When the aqueous cleavage of the Si-H bond of Si(SiH3)2(OH)-H (a cluster model of silicon) by water (helped by NH3) (3 further explicit waters, etchant at 1 mol/L, associative path) is calculated with ωB97M-V/SMD//B3LYP-D4 (remark: this method missed its lab check; in ωB97M-V/SMD it lies below a neighboring minimum, so is no barrier from that side), the Gibbs energy ΔG of transition state 3 (hydrogen transfer step) with respect to infinitely separated reactants at 25 °C is 62.4 kJ mol⁻¹.